We ran r²SCAN shifted to the HSE06 gap on monoclinic MnFe3Te4 (Cm, #8) and found that its refractive index at 589 nm for light polarized along c is 3.00, its refractive index at 589 nm for light polarized along a is 3.45 and its refractive index at 589 nm for light polarized along b is 3.92.

When monoclinic C14H6S4 (C2/c, #15) is calculated with r²SCAN+rVV10 shifted to the HSE06 gap, the refractive index at 589 nm for light polarized along b is 2.16, the refractive index at 589 nm at 11° to the c axis is 2.30 and the refractive index at 589 nm for light polarized at 17° to a is 2.46.